Simulation summary

orthorhombic ZnTa2O6 by HSE06 hybrid DFT → calculated band gap 4.75 eV; vs lab value: band gap = 4.36 eV
rhombohedral Dy2Fe14Al3(01-12) slab (space group R-3m) by r2SCAN meta-GGA → surface energy 1.88 J/m2